| Compound | Symmetry | System | Theory | Result |
|---|---|---|---|---|
| InGa2AlO6 | R-3 | under 10 GPa | HSEsol | calculated band gap 4.67 eV |
| MnCu | P4/mmm | - | HSE06 | net magnetic moment 0.00 μB/atom |